{"compound": "chalcopyrite-type Sb₂SnZn", "system": "Na replacing Zn, substitution level 1/8", "method": "r2SCAN", "lattice constant a [Å]": 6.333, "lattice constant c [Å]": 12.83, "mean distance from the doped site to its 4 nearest neighbours [Å]": 2.875, "change in volume per atom [%]": 1.903}